r2SCAN+rVV10 gives CdInAsS (R3m) a direction-averaged CLTE at 300 K (full QHA with r2SCAN) of 5.1 ppm/°C, a fraction of the positive contribution to thermal expansion canceled by modes with negative Grüneisen parameters at 300 K (r2SCAN) of 35 %, a largest principal thermal expansion coefficient at 300 K calculated with r2SCAN of 5.2 ppm/°C, a lowest principal thermal expansivity at 300 K from r²SCAN of 4.3 ppm/°C and a minimum axial CTE at 300 K (r2SCAN+vdW) of 4.3 ppm/°C.

r2SCAN+rVV10 predicts that rhombohedral In$_7$Te$_{10}$ (R32) has a direction-averaged CLTE at 300 K (full QHA with r2SCAN) of 9.0 ppm/°C and a fraction of the positive contribution to thermal expansion canceled by modes with negative Grüneisen parameters at 300 K (r2SCAN) of 5 %.

r2SCAN gives orthorhombic lithium orthoplumbate (Cmcm) a direction-averaged CLTE at 300 K (full QHA with r2SCAN) of 15.6 ppm/°C, a fraction of the positive contribution to thermal expansion canceled by modes with negative Grüneisen parameters at 300 K (r2SCAN) of 4 %, a lowest principal thermal expansivity at 300 K from r²SCAN of 6.1 ppm/°C and a largest principal thermal expansion coefficient at 300 K calculated with r2SCAN of 28.6 ppm/°C.

r2SCAN gives cubic AcAlO$_3$ (Pm$\bar{3}$m) a direction-averaged CLTE at 300 K (full QHA with r2SCAN) of 9.6 ppm/°C and a fraction of the positive contribution to thermal expansion canceled by modes with negative Grüneisen parameters at 300 K (r2SCAN) of 0.00 %.